Computed values

HSE06 hybrid DFT run on Zr2NbCo4Ge4 in Imm2, orthorhombic finished: density of electronic states g(E) within roughly 0.4 eV on either side of the Fermi level = 0.390 states/eV per atom, mixing enthalpy with respect to Immm Nb3Co4Ge4 and Immm Zr3Co4Ge4 = -6.193 meV/atom
SevenNet-l3i5 (machine-learned potential) run on W2SeTe3 in P-3m1, neutral W-on-Te antisite (site 1 of 3), 48-atom cell, from the pure elements (remark: doubtful: it includes the strain energy of another functional's geometry) finished: E_f = 4.0 eV
r2SCAN meta-GGA run on Sc3GaO in P63/mmc finished: a = 6.126 Å, unit-cell edge length c = 5.100 Å, calculated density = 4.420 g cm⁻³, mean NN distance = 2.371 Å, separation of the closest pair of atoms = 2.198 Å
HSE06 hybrid DFT run on Ga4Al2N3P3 in P2, monoclinic finished: calculated largest gap near E_F = 0.352 eV, calculated electronic gap between occupied and empty levels = 0.352 eV
r2SCAN meta-GGA run on Zr2IrCo in R-3m, rhombohedral, neutral Co on the Zr site (Co_{Zr}), 32-site supercell, all Δμ = 0 relative to the elemental phases finished: E_f = 1.8 eV
DFT-LDA run on CdAg5Al10 in Cm, close pair finished: density of electronic states g(E) within roughly 0.4 eV on either side of the Fermi level = 0.337 states/eV per atom
DFT (PBEsol) run on SrVO3 in P21/m, monoclinic, (010) surface, t_film = 4.0 Å finished: highest spin moment of any atom = 0.712 μ_B
TPSS run on SrCa2O3 in P-3m1, trigonal, (10-10) surface, t_film = 9.0 Å (remark: doubtful: it includes the strain energy of another functional's geometry) finished: surface energy σ = 1.9 J/m²
r2SCAN-L run on Ag8Ga in I4/mmm, neutral H interstitial, 27-atom cell finished: density of electronic states g(E) within roughly 0.4 eV on either side of the Fermi level = 0.257 states/eV per atom
HSE06+D3(BJ) run on Pt2Se3Te in P3m1, neutral Pt vacancy (site 2 of 4), 36-atom cell finished: density of electronic states g(E) within roughly 0.4 eV on either side of the Fermi level = 0.245 states/eV per atom
DFT (PBEsol) run on Cu3Nb2O8 in P-1, triclinic (remark: not the ground state) finished: transverse elastic wave velocity in the polycrystal = 2.920 km s⁻¹, Debye temperature from elastic wave velocities = 431.8 K
r2SCAN+D3(BJ) run on Mo2VS3Se3 in Cm, monoclinic finished: density of electronic states g(E) within roughly 0.2 eV on either side of the Fermi level = 0.372 states/eV per atom